Simulation summary

compound, system, functional, remark, "ΔE_seg for the lowest-energy segregation site, bulk Al3Sc substitutional reference (negative = attractive) [eV]"
P substituting for Sc at the Σ5 (310)[001] symmetric tilt grain boundary in L12 Al3Sc, one solute atom per 1.06 nm², RPBE, not checked against measurements; the solute relaxes over 1 Å off that site, -1.36